Computed values

Calculations on triclinic SnC2N2Se2 (P-1) (pressurized to 2 GPa) with rev-vdW-DF2 (remark: doubtful) yield a directional harmonic mean hole mass ⟨1/m_h*⟩⁻¹ of 0.812 m₀.